Relaxed structures from a DFT study of these cases, among others:
- the reaction 1/2 Cl2(g) → Cl(surface) on initially bare InP(110), after adsorbing 1.4 Cl per nm²
- the reaction Cl(g) → Cl(surface) on initially bare InP(110), after adsorbing 1.4 Cl per nm²
- the reaction HCl(g) → Cl(surface) + 1/2 H2(g) on initially bare InP(110), after adsorbing 1.4 Cl per nm²
- the removal of one surface atom as InCl(g) on initially bare InP(110), after adsorbing 1.4 Cl per nm²
- the removal of one surface atom as In(g) on bare InP(110)
- the reaction 1/2 Cl2(g) → Cl(surface) on initially bare InP(110), after adsorbing 2.7 Cl per nm²
- the reaction Cl(g) → Cl(surface) on initially bare InP(110), after adsorbing 2.7 Cl per nm²
- the reaction HCl(g) → Cl(surface) + 1/2 H2(g) on initially bare InP(110), after adsorbing 2.7 Cl per nm²

They can include metastable forms and reference structures, such as a clean host or a free molecule. Learned potentials proposed many of the starting structures, and made any amorphous part.

The surface at one coverage (Cl2In30P30), relaxed in r2SCAN+rVV10 with the first 24 atoms held:
62
Lattice="12.4857 0 0 0 11.7716 0 0 0 28" pbc="T T F"
P 2.082 1.655 2
P 6.243 1.657 2.001
P 10.404 1.655 2
P 2.081 7.543 2.002
P 6.243 7.545 2.001
P 10.405 7.543 2.002
In 0 0.414 2.65
In 4.163 0.413 2.651
In 8.323 0.413 2.651
In 0 6.3 2.651
In 4.162 6.301 2.651
In 8.323 6.301 2.651
In 2.083 2.927 4.23
In 6.243 2.928 4.231
In 10.403 2.927 4.23
In 2.08 8.813 4.234
In 6.243 8.815 4.232
In 10.406 8.813 4.234
P 0 4.403 4.308
P 4.162 4.407 4.311
P 8.323 4.407 4.311
P 0 10.293 4.313
P 4.161 10.292 4.313
P 8.325 10.292 4.313
P 6.237 1.458 6.335
In 8.342 0.001 6.387
P 2.077 1.505 6.386
P 10.412 1.5 6.392
In 0.006 5.885 6.393
In 4.154 5.911 6.392
In 8.326 5.912 6.388
P 2.072 7.404 6.396
P 6.241 7.409 6.405
P 10.416 7.393 6.387
In 0.006 11.768 6.407
In 4.133 11.762 6.41
In 6.225 2.995 8.352
In 10.417 2.932 8.535
P 0.022 4.384 8.46
P 4.143 4.425 8.479
P 8.333 4.402 8.457
P 0.008 10.303 8.506
P 4.157 10.335 8.498
P 8.323 10.261 8.453
In 2.104 2.88 8.563
In 2.103 8.813 8.567
In 6.199 8.81 8.591
In 10.426 8.793 8.554
In 8.516 0.336 10.121
In 0.012 6.28 10.12
In 8.31 6.285 10.133
In 0.023 0.429 10.179
In 4.168 6.31 10.174
P 6.21 1.412 10.386
In 3.925 0.068 10.557
P 2.053 1.723 10.829
P 10.437 1.711 10.821
P 2.07 7.536 10.794
P 6.257 7.539 10.813
P 10.407 7.511 10.772
Cl 6.351 2.802 11.925
Cl 4.261 10.45 12.452

The surface at one coverage (Cl2In30P30), relaxed in r2SCAN+rVV10 with the first 24 atoms held:
62
Lattice="12.4857 0 0 0 11.7716 0 0 0 28" pbc="T T F"
P 2.082 1.655 2
P 6.243 1.657 2.001
P 10.404 1.655 2
P 2.081 7.543 2.002
P 6.243 7.545 2.001
P 10.405 7.543 2.002
In 0 0.414 2.65
In 4.163 0.413 2.651
In 8.323 0.413 2.651
In 0 6.3 2.651
In 4.162 6.301 2.651
In 8.323 6.301 2.651
In 2.083 2.927 4.23
In 6.243 2.928 4.231
In 10.403 2.927 4.23
In 2.08 8.813 4.234
In 6.243 8.815 4.232
In 10.406 8.813 4.234
P 0 4.403 4.308
P 4.162 4.407 4.311
P 8.323 4.407 4.311
P 0 10.293 4.313
P 4.161 10.292 4.313
P 8.325 10.292 4.313
P 2.045 7.27 6.307
In 4.207 0.026 6.392
In 0.016 0.055 6.39
P 2.111 1.51 6.358
P 6.264 1.545 6.409
P 10.404 1.505 6.36
In 12.402 5.803 6.437
In 4.174 5.855 6.413
In 8.328 5.926 6.386
P 6.236 7.402 6.403
P 10.42 7.435 6.431
In 8.332 11.77 6.392
In 2.162 8.81 8.293
P 4.223 10.299 8.432
P 12.313 4.243 8.534
P 4.01 4.39 8.531
P 8.255 4.454 8.462
In 6.317 8.878 8.534
P 0.166 10.372 8.488
P 8.399 10.383 8.542
In 10.186 2.733 8.625
In 1.949 2.795 8.569
In 6.149 2.978 8.586
In 10.495 8.921 8.572
In 8.443 0.804 9.898
In 12.307 6.218 10.073
In 4.28 6.324 10.122
In 8.312 6.356 10.097
In 4.252 0.223 10.35
P 0.348 11.514 10.42
P 2.006 7.44 10.495
P 1.936 1.266 10.592
P 6.261 1.698 10.793
P 6.27 7.631 10.805
P 10.388 7.606 10.795
In 1.494 9.639 11.791
Cl 3.881 10.328 12.293
Cl 0.585 9.139 13.896

The surface at one coverage (Cl4In30P30), relaxed in r2SCAN+rVV10 with the first 24 atoms held:
64
Lattice="12.4857 0 0 0 11.7716 0 0 0 28" pbc="T T F"
P 2.082 1.655 2
P 6.243 1.657 2.001
P 10.404 1.655 2
P 2.081 7.543 2.002
P 6.243 7.545 2.001
P 10.405 7.543 2.002
In 0 0.414 2.65
In 4.163 0.413 2.651
In 8.323 0.413 2.651
In 0 6.3 2.651
In 4.162 6.301 2.651
In 8.323 6.301 2.651
In 2.083 2.927 4.23
In 6.243 2.928 4.231
In 10.403 2.927 4.23
In 2.08 8.813 4.234
In 6.243 8.815 4.232
In 10.406 8.813 4.234
P 0 4.403 4.308
P 4.162 4.407 4.311
P 8.323 4.407 4.311
P 0 10.293 4.313
P 4.161 10.292 4.313
P 8.325 10.292 4.313
P 10.43 7.274 6.271
In 0.024 0.028 6.394
In 4.13 0.002 6.413
In 8.347 0.052 6.389
P 2.085 1.542 6.407
P 6.228 1.485 6.355
P 10.425 1.528 6.411
In 0.039 5.813 6.431
In 4.152 5.888 6.407
In 8.3 5.862 6.416
P 2.07 7.375 6.395
P 6.239 7.378 6.395
In 10.418 8.838 8.218
In 6.244 3.075 8.328
P 8.298 10.25 8.376
P 4.12 4.433 8.532
P 8.358 4.434 8.52
In 2.091 8.826 8.524
P 0.013 10.323 8.457
P 4.192 10.28 8.45
In 2.061 2.888 8.616
P 12.427 4.387 8.569
In 6.243 8.733 8.592
In 10.339 2.813 8.655
In 0.121 6.315 10.198
In 4.194 6.34 10.211
In 0.089 0.313 10.33
Cl 6.215 1.447 10.273
P 10.354 7.544 10.425
In 3.976 0.034 10.458
In 8.174 6.013 10.539
In 9.276 11.197 10.469
P 2.13 1.668 10.85
P 2.123 7.63 10.822
P 10.447 1.562 10.887
P 6.251 7.588 10.86
P 10.099 9.127 11.953
Cl 12.078 9.928 12.186
Cl 8.695 4.577 12.358
Cl 4.722 10.624 12.362

The surface at one coverage (Cl4In30P30), relaxed in r2SCAN+rVV10 with the first 24 atoms held:
64
Lattice="12.4857 0 0 0 11.7716 0 0 0 28" pbc="T T F"
P 2.082 1.655 2
P 6.243 1.657 2.001
P 10.404 1.655 2
P 2.081 7.543 2.002
P 6.243 7.545 2.001
P 10.405 7.543 2.002
In 0 0.414 2.65
In 4.163 0.413 2.651
In 8.323 0.413 2.651
In 0 6.3 2.651
In 4.162 6.301 2.651
In 8.323 6.301 2.651
In 2.083 2.927 4.23
In 6.243 2.928 4.231
In 10.403 2.927 4.23
In 2.08 8.813 4.234
In 6.243 8.815 4.232
In 10.406 8.813 4.234
P 0 4.403 4.308
P 4.162 4.407 4.311
P 8.323 4.407 4.311
P 0 10.293 4.313
P 4.161 10.292 4.313
P 8.325 10.292 4.313
P 2.094 7.294 6.3
In 0.031 0.02 6.425
P 2.108 1.492 6.352
P 6.243 1.526 6.394
P 10.395 1.464 6.358
In 4.178 5.815 6.431
In 8.314 5.941 6.38
In 12.447 5.886 6.387
P 6.216 7.387 6.391
P 10.413 7.446 6.444
In 4.192 11.767 6.407
In 8.29 11.77 6.41
In 10.279 3.073 8.303
In 2.175 8.796 8.318
P 4.06 4.327 8.533
P 12.456 4.35 8.456
P 8.2 4.471 8.47
In 6.296 8.834 8.525
P 0.157 10.329 8.52
P 4.219 10.3 8.465
P 8.363 10.348 8.496
In 1.981 2.75 8.575
In 6.182 2.854 8.606
In 10.47 8.906 8.627
In 12.343 6.237 10.089
In 4.31 6.265 10.119
In 8.341 6.356 10.153
In 4.148 0.235 10.39
Cl 10.041 1.757 10.418
In 8.004 0.085 10.525
P 2.058 7.41 10.504
P 0.329 11.426 10.472
P 1.845 1.253 10.619
P 6.271 7.612 10.81
P 10.418 7.588 10.848
P 6.143 1.703 10.85
In 1.534 9.588 11.833
Cl 3.907 10.329 12.318
Cl 8.738 10.548 12.342
Cl 0.655 8.994 13.917

The surface at one coverage (Cl6In30P30), relaxed in r2SCAN+rVV10 with the first 24 atoms held:
66
Lattice="12.4857 0 0 0 11.7716 0 0 0 28" pbc="T T F"
P 2.082 1.655 2
P 6.243 1.657 2.001
P 10.404 1.655 2
P 2.081 7.543 2.002
P 6.243 7.545 2.001
P 10.405 7.543 2.002
In 0 0.414 2.65
In 4.163 0.413 2.651
In 8.323 0.413 2.651
In 0 6.3 2.651
In 4.162 6.301 2.651
In 8.323 6.301 2.651
In 2.083 2.927 4.23
In 6.243 2.928 4.231
In 10.403 2.927 4.23
In 2.08 8.813 4.234
In 6.243 8.815 4.232
In 10.406 8.813 4.234
P 0 4.403 4.308
P 4.162 4.407 4.311
P 8.323 4.407 4.311
P 0 10.293 4.313
P 4.161 10.292 4.313
P 8.325 10.292 4.313
P 2.075 1.336 6.234
P 10.356 1.432 6.334
P 6.256 1.474 6.35
In 4.229 5.967 6.348
In 8.307 5.909 6.412
P 2.099 7.404 6.392
P 10.412 7.393 6.395
P 6.267 7.465 6.438
In 4.225 11.725 6.424
In 8.265 11.697 6.445
In 12.427 11.726 6.419
In 0.014 5.902 6.498
In 2.128 2.9 8.159
P 4.206 4.324 8.219
In 10.435 2.825 8.442
P 8.384 4.374 8.433
In 2.082 9.01 8.366
In 10.313 8.981 8.393
In 6.309 2.884 8.474
P 0.044 4.306 8.553
P 8.178 10.307 8.576
P 4.19 10.4 8.623
P 12.455 10.377 8.585
In 6.15 8.659 8.764
In 4.297 0.596 10.27
Cl 10.113 7.355 10.32
In 3.986 5.521 10.433
In 7.965 5.898 10.403
Cl 2.315 7.557 10.374
P 2.137 1.921 10.499
In 8.159 0.143 10.611
In 0.104 0.239 10.614
P 10.389 1.476 10.593
P 0.331 4.909 10.693
P 6.323 1.879 10.823
P 5.917 7.22 10.909
P 2.096 3.895 11.57
In 11.116 3.474 11.98
Cl 8.101 10.288 12.331
Cl 0.851 10.55 12.305
Cl 8.908 4.722 12.403
Cl 11.73 3.005 14.18

The surface at one coverage (Cl8In30P30), relaxed in r2SCAN+rVV10 with the first 24 atoms held:
68
Lattice="12.4857 0 0 0 11.7716 0 0 0 28" pbc="T T F"
P 2.082 1.655 2
P 6.243 1.657 2.001
P 10.404 1.655 2
P 2.081 7.543 2.002
P 6.243 7.545 2.001
P 10.405 7.543 2.002
In 0 0.414 2.65
In 4.163 0.413 2.651
In 8.323 0.413 2.651
In 0 6.3 2.651
In 4.162 6.301 2.651
In 8.323 6.301 2.651
In 2.083 2.927 4.23
In 6.243 2.928 4.231
In 10.403 2.927 4.23
In 2.08 8.813 4.234
In 6.243 8.815 4.232
In 10.406 8.813 4.234
P 0 4.403 4.308
P 4.162 4.407 4.311
P 8.323 4.407 4.311
P 0 10.293 4.313
P 4.161 10.292 4.313
P 8.325 10.292 4.313
P 2.097 1.389 6.264
P 10.382 1.443 6.326
P 6.249 1.506 6.368
In 4.214 5.915 6.37
In 8.286 5.891 6.405
P 2.096 7.372 6.383
P 6.248 7.439 6.42
P 10.399 7.361 6.378
In 4.227 11.739 6.422
In 8.276 11.743 6.421
In 12.463 11.745 6.417
In 0.009 5.887 6.513
In 2.102 2.87 8.272
P 4.174 4.35 8.346
In 2.149 8.991 8.342
In 10.331 8.968 8.346
In 10.368 2.832 8.435
P 8.316 4.365 8.428
P 12.481 10.317 8.532
P 8.244 10.358 8.535
In 6.247 2.816 8.574
P 0.007 4.264 8.609
In 6.201 8.805 8.63
P 4.194 10.431 8.583
In 4.368 5.972 10.242
In 8.076 6.017 10.312
Cl 10.282 7.324 10.271
Cl 2.244 7.389 10.303
P 10.287 1.426 10.53
P 2.051 1.605 10.458
In 8.074 0.097 10.649
In 12.424 0.071 10.599
In 4.302 0.218 10.707
P 0.215 4.675 10.794
P 6.236 1.792 10.872
P 6.191 7.549 10.884
P 1.506 3.248 11.794
In 10.836 3.308 12.086
Cl 3.546 4.358 12.08
Cl 8.321 10.177 12.28
Cl 8.797 4.79 12.373
Cl 4.014 10.337 12.356
Cl 0.113 10.395 12.425
Cl 11.282 2.988 14.343

The surface at one coverage (Cl8In30P30), relaxed in r2SCAN+rVV10 with the first 24 atoms held:
68
Lattice="12.4857 0 0 0 11.7716 0 0 0 28" pbc="T T F"
P 2.082 1.655 2
P 6.243 1.657 2.001
P 10.404 1.655 2
P 2.081 7.543 2.002
P 6.243 7.545 2.001
P 10.405 7.543 2.002
In 0 0.414 2.65
In 4.163 0.413 2.651
In 8.323 0.413 2.651
In 0 6.3 2.651
In 4.162 6.301 2.651
In 8.323 6.301 2.651
In 2.083 2.927 4.23
In 6.243 2.928 4.231
In 10.403 2.927 4.23
In 2.08 8.813 4.234
In 6.243 8.815 4.232
In 10.406 8.813 4.234
P 0 4.403 4.308
P 4.162 4.407 4.311
P 8.323 4.407 4.311
P 0 10.293 4.313
P 4.161 10.292 4.313
P 8.325 10.292 4.313
P 2.121 1.387 6.257
P 2.12 7.271 6.258
In 8.286 0.033 6.408
In 12.47 0.023 6.419
P 6.217 1.509 6.394
P 10.403 1.532 6.412
In 4.217 5.798 6.445
In 8.286 5.918 6.407
In 12.471 5.904 6.415
P 6.217 7.394 6.394
P 10.405 7.416 6.413
In 4.217 11.684 6.446
In 2.073 2.784 8.324
In 2.072 8.67 8.324
In 10.357 3.161 8.399
In 10.357 9.046 8.4
P 4.132 4.314 8.508
P 0.123 4.44 8.537
P 8.224 4.477 8.484
P 4.132 10.199 8.508
P 0.123 10.327 8.538
P 8.224 10.362 8.484
In 6.232 2.818 8.615
In 6.232 8.704 8.615
In 4.237 0.122 10.435
P 1.901 1.212 10.385
Cl 10.149 1.675 10.378
In 4.237 6.008 10.435
P 1.9 7.097 10.385
Cl 10.148 7.562 10.38
P 0.317 5.497 10.503
P 0.318 11.383 10.505
In 8.068 0.079 10.567
In 8.067 5.966 10.567
P 6.167 1.663 10.887
P 6.166 7.55 10.887
In 1.402 3.453 11.764
In 1.402 9.338 11.764
Cl 3.763 4.286 12.269
Cl 8.942 4.637 12.289
Cl 3.764 10.172 12.27
Cl 8.944 10.525 12.29
Cl 0.444 2.965 13.821
Cl 0.447 8.851 13.822

The surface at one coverage (Cl12In30P30), relaxed in r2SCAN+rVV10 with the first 24 atoms held:
72
Lattice="12.4857 0 0 0 11.7716 0 0 0 28" pbc="T T F"
P 2.082 1.655 2
P 6.243 1.657 2.001
P 10.404 1.655 2
P 2.081 7.543 2.002
P 6.243 7.545 2.001
P 10.405 7.543 2.002
In 0 0.414 2.65
In 4.163 0.413 2.651
In 8.323 0.413 2.651
In 0 6.3 2.651
In 4.162 6.301 2.651
In 8.323 6.301 2.651
In 2.083 2.927 4.23
In 6.243 2.928 4.231
In 10.403 2.927 4.23
In 2.08 8.813 4.234
In 6.243 8.815 4.232
In 10.406 8.813 4.234
P 0 4.403 4.308
P 4.162 4.407 4.311
P 8.323 4.407 4.311
P 0 10.293 4.313
P 4.161 10.292 4.313
P 8.325 10.292 4.313
P 2.08 7.285 6.299
P 6.243 7.287 6.298
P 10.406 7.285 6.299
In 0.001 0.029 6.444
In 4.163 0.028 6.444
In 8.325 0.028 6.444
P 2.082 1.505 6.354
P 6.244 1.505 6.354
P 10.405 1.505 6.354
In 0 5.81 6.446
In 4.162 5.813 6.45
In 8.324 5.813 6.45
In 2.08 8.836 8.265
In 6.242 8.836 8.265
In 10.405 8.835 8.265
In 2.079 2.954 8.444
In 6.242 2.954 8.444
In 10.403 2.954 8.444
P 0 10.288 8.488
P 4.162 10.288 8.488
P 8.324 10.288 8.488
P -0.001 4.425 8.594
P 4.161 4.425 8.596
P 8.323 4.425 8.596
Cl 2.074 1.217 10.155
Cl 6.238 1.216 10.155
Cl 10.399 1.217 10.156
P 2.08 7.451 10.437
P 6.242 7.451 10.436
P 10.403 7.451 10.437
In 4.159 5.972 10.674
In 8.321 5.972 10.674
In 12.483 5.972 10.673
In 0.027 10.793 11.018
In 4.189 10.79 11.019
In 8.351 10.792 11.018
P 2.102 9.273 11.623
P 6.265 9.273 11.622
P 10.427 9.273 11.623
Cl 0.007 4.605 12.553
Cl 4.169 4.609 12.558
Cl 8.33 4.608 12.557
Cl 4.144 0.398 12.893
Cl 8.306 0.396 12.894
Cl 12.467 0.396 12.895
Cl 2.081 8.776 13.586
Cl 6.244 8.775 13.585
Cl 10.406 8.777 13.586

The surface at one coverage (Cl16In30P30), relaxed in r2SCAN+rVV10 with the first 24 atoms held:
76
Lattice="12.4857 0 0 0 11.7716 0 0 0 28" pbc="T T F"
P 2.082 1.655 2
P 6.243 1.657 2.001
P 10.404 1.655 2
P 2.081 7.543 2.002
P 6.243 7.545 2.001
P 10.405 7.543 2.002
In 0 0.414 2.65
In 4.163 0.413 2.651
In 8.323 0.413 2.651
In 0 6.3 2.651
In 4.162 6.301 2.651
In 8.323 6.301 2.651
In 2.083 2.927 4.23
In 6.243 2.928 4.231
In 10.403 2.927 4.23
In 2.08 8.813 4.234
In 6.243 8.815 4.232
In 10.406 8.813 4.234
P 0 4.403 4.308
P 4.162 4.407 4.311
P 8.323 4.407 4.311
P 0 10.293 4.313
P 4.161 10.292 4.313
P 8.325 10.292 4.313
P 6.262 1.418 6.289
P 10.39 1.425 6.312
P 2.112 7.34 6.312
P 6.233 7.338 6.338
P 10.386 7.346 6.345
P 2.077 1.488 6.356
In 0.003 5.912 6.429
In 8.308 5.862 6.437
In 4.163 11.768 6.431
In 4.179 5.796 6.516
In 8.318 11.672 6.506
In 0.003 11.764 6.455
In 6.055 2.98 8.241
In 2.215 3.208 8.231
In 10.199 8.999 8.244
In 10.445 2.933 8.316
In 2.096 8.883 8.318
In 6.444 8.95 8.272
P 8.282 4.261 8.459
P 12.466 4.433 8.536
P 4.226 10.246 8.513
P 12.438 10.219 8.535
P 4.221 4.585 8.746
P 8.313 10.529 8.761
Cl 2.158 6.921 9.863
Cl 2.026 1.279 9.961
Cl 6.148 1.357 10.144
Cl 10.566 1.298 10.197
Cl 10.141 7.231 10.17
Cl 6.456 7.368 10.238
In 8.269 5.467 10.652
In 4.083 11.524 10.703
In 12.455 11.312 10.843
In 12.43 5.446 10.884
Cl 2.107 9.877 11.456
Cl 10.381 4.342 11.814
Cl 1.798 4.163 11.925
Cl 10.509 10.142 11.979
Cl 6.093 10.19 12.4
Cl 7.01 4.979 12.559
In 3.039 6.716 12.646
Cl 0.137 7.135 12.61
P 0.44 1.242 12.903
P 4.09 0.938 12.957
Cl 8.129 1.345 13.125
In 9.744 11.607 13.926
P 0.758 11.125 14.072
P 5.336 11.216 14.089
P 2.239 1.027 14.171
P 11.89 0.923 14.818
Cl 3.992 9.787 14.79
Cl 8.78 9.942 15.267

The surface at one coverage (Cl16In30P30), relaxed in r2SCAN+rVV10 with the first 24 atoms held:
76
Lattice="12.4857 0 0 0 11.7716 0 0 0 28" pbc="T T F"
P 2.082 1.655 2
P 6.243 1.657 2.001
P 10.404 1.655 2
P 2.081 7.543 2.002
P 6.243 7.545 2.001
P 10.405 7.543 2.002
In 0 0.414 2.65
In 4.163 0.413 2.651
In 8.323 0.413 2.651
In 0 6.3 2.651
In 4.162 6.301 2.651
In 8.323 6.301 2.651
In 2.083 2.927 4.23
In 6.243 2.928 4.231
In 10.403 2.927 4.23
In 2.08 8.813 4.234
In 6.243 8.815 4.232
In 10.406 8.813 4.234
P 0 4.403 4.308
P 4.162 4.407 4.311
P 8.323 4.407 4.311
P 0 10.293 4.313
P 4.161 10.292 4.313
P 8.325 10.292 4.313
P 6.229 1.403 6.309
P 10.411 1.441 6.312
P 2.087 1.459 6.302
P 2.109 7.341 6.314
P 6.238 7.329 6.323
P 10.39 7.371 6.346
In 0.012 5.909 6.424
In 4.175 5.801 6.505
In 8.319 5.872 6.455
In 0.015 11.745 6.47
In 4.139 11.712 6.47
In 8.321 11.739 6.478
In 6.075 3.04 8.199
In 2.263 3.168 8.171
In 10.466 3.056 8.255
In 10.357 8.948 8.335
In 2.049 8.791 8.387
In 6.247 8.767 8.39
P 8.288 4.297 8.5
P 0.069 4.429 8.51
P 4.163 10.192 8.565
P -0.001 10.275 8.603
P 8.244 10.312 8.644
P 4.219 4.592 8.731
Cl 2.264 1.102 9.674
Cl 10.346 1.111 9.847
Cl 2.221 6.913 9.991
Cl 10.331 7.045 9.974
Cl 6.003 1.328 10.158
Cl 6.351 7.093 10.202
In 8.364 5.326 10.821
In 0.129 5.481 10.873
In 4.013 11.274 10.898
In 12.427 11.324 10.983
In 8.229 11.466 10.985
Cl 10.701 3.941 11.528
Cl 2.058 9.81 11.635
Cl 1.815 3.782 11.777
Cl 10.391 10.008 11.772
Cl 6.059 10.139 11.878
In 0.856 1.585 12.641
P 7.718 3.042 12.623
Cl 12.462 6.916 12.713
Cl 3.387 0.89 12.885
P 8.702 1.129 13.07
P 8.517 6.266 13.159
P 6.575 1.398 13.587
P 6.521 5.616 13.82
P 8.322 4.4 14.307
Cl 0.278 2.197 14.809
Cl 6.252 6.74 15.536
Cl 6.586 1.855 15.602

The surface at one coverage (Cl18In30P30), relaxed in r2SCAN+rVV10 with the first 24 atoms held:
78
Lattice="12.4857 0 0 0 11.7716 0 0 0 28" pbc="T T F"
P 2.082 1.655 2
P 6.243 1.657 2.001
P 10.404 1.655 2
P 2.081 7.543 2.002
P 6.243 7.545 2.001
P 10.405 7.543 2.002
In 0 0.414 2.65
In 4.163 0.413 2.651
In 8.323 0.413 2.651
In 0 6.3 2.651
In 4.162 6.301 2.651
In 8.323 6.301 2.651
In 2.083 2.927 4.23
In 6.243 2.928 4.231
In 10.403 2.927 4.23
In 2.08 8.813 4.234
In 6.243 8.815 4.232
In 10.406 8.813 4.234
P 0 4.403 4.308
P 4.162 4.407 4.311
P 8.323 4.407 4.311
P 0 10.293 4.313
P 4.161 10.292 4.313
P 8.325 10.292 4.313
P 2.085 1.443 6.301
P 6.252 1.429 6.318
P 10.392 1.46 6.323
P 2.092 7.342 6.285
P 6.254 7.332 6.331
P 10.384 7.345 6.332
In 4.17 5.864 6.44
In 12.475 5.891 6.42
In 8.323 5.834 6.509
In 4.171 11.748 6.455
In 8.335 11.714 6.499
In 12.469 11.763 6.451
In 2.101 8.954 8.218
In 2.077 3.036 8.263
In 6.198 2.961 8.315
In 10.429 3.004 8.339
In 6.28 8.815 8.377
In 10.394 8.822 8.402
P 0.009 4.436 8.503
P 4.154 4.428 8.547
P 12.474 10.257 8.54
P 8.293 4.306 8.634
P 4.212 10.269 8.578
P 8.326 10.255 8.64
Cl 10.397 0.993 9.843
Cl 2.027 1.086 9.823
Cl 2.042 7.013 9.791
Cl 10.271 6.845 9.901
Cl 6.327 1.119 10.038
Cl 6.361 6.967 10.037
In 0.028 5.463 10.889
In 4.019 5.54 10.912
In 0.053 11.172 10.943
In 4.128 11.211 10.969
In 8.393 11.27 11.062
In 8.195 4.817 11.174
Cl 10.853 3.759 11.482
Cl 2.057 4.071 11.608
Cl 10.514 9.714 11.562
Cl 2.088 9.794 11.625
Cl 5.705 3.926 11.669
Cl 6.217 9.953 11.78
Cl 3.82 0.954 12.698
Cl 0.004 6.949 12.682
Cl 4.086 7.071 12.676
Cl 0.005 0.84 12.763
P 8.354 2.637 12.934
P 9.017 0.603 13.303
P 8.804 5.956 13.367
P 6.962 1.207 13.898
P 9.125 4.078 14.488
P 7.163 5.128 14.595
Cl 7.242 1.572 15.921
Cl 7.425 6.238 16.327

The surface at one coverage (Cl24In30P30), relaxed in r2SCAN+rVV10 with the first 24 atoms held:
84
Lattice="12.4857 0 0 0 11.7716 0 0 0 28" pbc="T T F"
P 2.082 1.655 2
P 6.243 1.657 2.001
P 10.404 1.655 2
P 2.081 7.543 2.002
P 6.243 7.545 2.001
P 10.405 7.543 2.002
In 0 0.414 2.65
In 4.163 0.413 2.651
In 8.323 0.413 2.651
In 0 6.3 2.651
In 4.162 6.301 2.651
In 8.323 6.301 2.651
In 2.083 2.927 4.23
In 6.243 2.928 4.231
In 10.403 2.927 4.23
In 2.08 8.813 4.234
In 6.243 8.815 4.232
In 10.406 8.813 4.234
P 0 4.403 4.308
P 4.162 4.407 4.311
P 8.323 4.407 4.311
P 0 10.293 4.313
P 4.161 10.292 4.313
P 8.325 10.292 4.313
P 10.398 1.44 6.325
P 2.076 1.453 6.295
P 6.255 1.45 6.315
P 2.075 7.337 6.296
P 6.255 7.336 6.315
P 10.399 7.323 6.325
In 4.168 5.876 6.449
In 4.167 11.762 6.449
In 8.322 5.836 6.492
In 12.482 5.857 6.454
In 8.322 11.722 6.492
In 12.482 11.747 6.459
In 2.074 3.034 8.264
In 6.242 2.978 8.332
In 10.402 2.958 8.339
In 10.403 8.843 8.339
In 2.073 8.919 8.264
In 6.241 8.864 8.332
P 4.167 4.395 8.545
P 4.166 10.28 8.545
P 8.331 4.355 8.616
P 12.466 4.397 8.573
P 8.332 10.239 8.614
P 12.466 10.283 8.575
Cl 2.092 1.06 9.778
Cl 2.094 6.947 9.779
Cl 6.296 1.041 9.886
Cl 6.296 6.927 9.888
Cl 10.328 1.119 10.036
Cl 10.329 7.005 10.037
In 4.13 5.343 10.944
In 4.129 11.231 10.944
In 0.075 5.388 10.965
In 8.35 11.165 11.049
In 0.075 11.273 10.967
In 8.349 5.279 11.051
Cl 2.095 3.949 11.62
Cl 6.04 3.877 11.643
Cl 2.095 9.835 11.622
Cl 6.038 9.763 11.642
Cl 10.601 4.012 11.72
Cl 10.601 9.899 11.722
Cl 0.257 1.037 12.703
Cl 4.084 1.034 12.65
Cl 0.26 6.922 12.702
Cl 4.086 6.917 12.653
P 7.782 0.471 13.284
P 7.788 6.36 13.288
Cl 9.541 1.422 13.671
Cl 9.549 7.308 13.669
P 8.002 4.431 14.467
P 7.997 10.312 14.46
Cl 9.879 4.524 15.291
Cl 9.867 10.412 15.296
Cl 5.043 10.8 15.433
Cl 5.057 4.937 15.45
P 6.909 5.033 16.334
P 6.891 10.906 16.323
Cl 7.174 1.18 16.493
Cl 7.204 7.077 16.504
